Computed values

We ran r2SCAN on CoMo₂B₂ (Immm, no. 71) (ε_biax = +0.5% in the (001) plane) and found that its longest distance from B to its first shell of neighbours is 2.077 Å and its strain normal to the (001) plane is -0.325 %.
We ran r2SCAN on AlBN₂ (Pmc2₁, no. 26) (ε_biax = -1% in the (001) plane) and found that its longest distance from B to its first shell of neighbours is 1.668 Å and its strain normal to the (001) plane is 0.515 %.
When AlB₂N₃ (Imm2, no. 44) (under 6 GPa) is calculated with r2SCAN, the longest distance from B to its first shell of neighbours is 1.626 Å and the change in volume is -1.867 %.
When CrB4 (Immm) (+1.6% uniaxial strain along [100]) is calculated with r2SCAN, the longest distance from B to its first shell of neighbours is 1.860 Å and the mean transverse strain is -0.219 %.